First-principles data

| formula | case | functional | remark | reaction threshold energy from thermochemistry at 0 K [eV] |
|---|---|---|---|---|
| gas-phase dissociative electron attachment e⁻ + InH(NEt2) → InH + NEt2⁻ | - | ωB97M-V//ωB97X-D3(BJ) | not checked against measurements | 0.37 |
| dissociative ionization of gas-phase SeI₂ by electron impact to give SeI⁺ + I + 2e⁻ | - | B2GP-PLYP-D3(BJ)//ωB97X-D3(BJ) | not checked against measurements | 10.21 |
| gas-phase dissociative ionization e⁻ + SnCl2(NHMe2) → SnCl(NHMe2) + Cl⁺ + 2 e⁻ | - | B2GP-PLYP-D3(BJ)//ωB97X-D3(BJ) | not checked against measurements | 17.04 |
| the gas-phase ion-pair formation e⁻ + GeF(NH2)2 → GeF(NH2)⁺ + NH2⁻ + e⁻ | - | r2SCAN-D4//ωB97X-D3(BJ) | not checked against measurements | 10.44 |
| gas-phase DEA reaction SiHFClBr + e⁻ → SiHFBr + Cl⁻ | - | r2SCAN-D4//ωB97X-D3(BJ) | not checked against measurements | 1.14 |
| the gas-phase dissociative electron attachment e⁻ + PH2 → PH + H⁻ | - | r2SCAN-D4//ωB97X-D3(BJ) | not checked against measurements | 2.57 |
| gas-phase dissociative electron attachment e⁻ + MgH(vinyl) → Mg(vinyl) + H⁻ | - | B2GP-PLYP-D3(BJ)//ωB97X-D3(BJ) | not checked against measurements | 2.35 |
| gas-phase dissociative ionization e⁻ + Te(NMe2)(OH) → Te(OH)⁺ + NMe2 + 2 e⁻ | - | PBE0-D3(BJ)//ωB97X-D3(BJ) | not checked against measurements | 10.48 |
| gas-phase EI fragmentation pathway AsH₂(OH) + e⁻ → AsH(OH) + H⁺ + 2e⁻ | - | B2GP-PLYP-D3(BJ)//ωB97X-D3(BJ) | not checked against measurements | 16.41 |
| the gas-phase ion-pair formation e⁻ + EtSH → CH3CHSH⁺ + H⁻ + e⁻ | parent molecule: ethanethiol | r2SCAN-D4//ωB97X-D3(BJ) | not checked against measurements | 10.04 |
| gas-phase ion-pair formation e⁻ + Rh(Me-amd)(CO)2 → Rh(Me-amd)(CO)⁻ + CO⁺ + e⁻ | Me-amd: N,N'-dimethylacetamidinato | r2SCAN-D4//ωB97X-D3(BJ) | not checked against measurements | 15.09 |
| ion-pair production in the gas phase (e + TiCl₂(NH₂)₂ → TiCl(NH₂)₂⁺ + Cl⁻ + e) | - | PBE0-D3(BJ)//ωB97X-D3(BJ) | not checked against measurements | 7.90 |
| gas-phase dissociative ionization e⁻ + GeH3(SiMe3) → GeH3⁺ + SiMe3 + 2 e⁻ | - | PBE0-D3(BJ)//ωB97X-D3(BJ) | not checked against measurements | 11.18 |
| gas-phase dissociative electron attachment e⁻ + SnH3(NMe2) → SnH3 + NMe2⁻ | - | CCSD(T)//ωB97X-D3(BJ) | not checked against measurements | 2.12 |
| gas-phase dissociative electron attachment e⁻ + InMe(OMe) → In(OMe)⁻ + CH3 | - | CCSD(T)//ωB97X-D3(BJ) | not checked against measurements | 0.45 |
| ionizing electron–WO₂(OH)₂ collision producing WO₂(OH) + OH⁺ + 2e in the gas phase | - | B2GP-PLYP-D3(BJ)//ωB97X-D3(BJ) | not checked against measurements | 18.11 |
| gas-phase DEA reaction SbH₂ + e⁻ → SbH⁻ + H | - | ωB97M-V//ωB97X-D3(BJ) | not checked against measurements | 1.37 |
| the gas-phase ion-pair formation e⁻ + Ru(EtCp)(CO) → Ru(CO)⁺ + EtCp⁻ + e⁻ | - | r2SCAN-D4//ωB97X-D3(BJ) | not checked against measurements | 9.74 |
| gas-phase dissociative ionization e⁻ + BH3(PMe3) → BH2(PMe3) + H⁺ + 2 e⁻ | - | PBE0-D3(BJ)//ωB97X-D3(BJ) | not checked against measurements | 17.44 |
| gas-phase dissociative electron attachment e⁻ + aniline → C6H6N (SMILES [NH]c1ccccc1) + H⁻ | - | PBE0-D3(BJ)//ωB97X-D3(BJ) | not checked against measurements | 3.20 |
| the gas-phase dissociative ionization e⁻ + CH2=CHCN → C2H3⁺ + CN + 2 e⁻ | parent molecule: acrylonitrile | PBE0-D3(BJ)//ωB97X-D3(BJ) | - | 14.50 |
| gas-phase dissociative ionization e⁻ + Pd(acac) → Pd⁺ + acac + 2 e⁻ | acac: acetylacetonato | r2SCAN-D4//ωB97X-D3(BJ) | not checked against measurements | 11.35 |
| the gas-phase dissociative electron attachment e⁻ + CF3SF5 → SF5 + CF3⁻ | parent molecule: trifluoromethylsulfur pentafluoride | PBE0-D3(BJ)//ωB97X-D3(BJ) | not checked against measurements | 1.03 |
| gas-phase dissociative electron attachment e⁻ + C3H8 → nPr + H⁻ | parent molecule: propane | CCSD(T)//ωB97X-D3(BJ) | not checked against measurements | 3.57 |
| the gas-phase dissociative ionization e⁻ + pyridazine → C4H3N2 (SMILES [c]1ccnnc1) + H⁺ + 2 e⁻ | - | r2SCAN-D4//ωB97X-D3(BJ) | - | 18.07 |
| electron-impact fragmentation of Mo(CO)(PF₃) gas into the positive ion Mo(CO)⁺ and the negative ion PF₃⁻ | - | B2GP-PLYP-D3(BJ)//ωB97X-D3(BJ) | not checked against measurements; a ground state's spin is unsure | 8.51 |
| fragmentation of an isolated ZnH(SH) molecule into ZnH⁻ and SH upon electron attachment | - | r2SCAN-D4//ωB97X-D3(BJ) | not checked against measurements | 2.86 |
| the gas-phase ion-pair formation e⁻ + SiF2Br2 → SiF2Br⁺ + Br⁻ + e⁻ | - | B2GP-PLYP-D3(BJ)//ωB97X-D3(BJ) | not checked against measurements | 9.16 |
| gas-phase DEA reaction GeFBr₂ + e⁻ → GeFBr + Br⁻ | - | PBE0-D3(BJ)//ωB97X-D3(BJ) | not checked against measurements | -1.81 |
| ion-pair production in the gas phase (e + GaFI₂ → GaI₂⁺ + F⁻ + e) | - | B2GP-PLYP-D3(BJ)//ωB97X-D3(BJ) | not checked against measurements | 8.99 |
| fragmentation of an isolated SbH₂(SH) molecule into SbH₂⁻ and SH upon electron attachment | - | r2SCAN-D4//ωB97X-D3(BJ) | not checked against measurements | 1.17 |
| gas-phase dissociative ionization e⁻ + ZnEt2(SMe2) → ZnEt2 + Me2S⁺ + 2 e⁻ | - | B2GP-PLYP-D3(BJ)//ωB97X-D3(BJ) | not checked against measurements | 8.82 |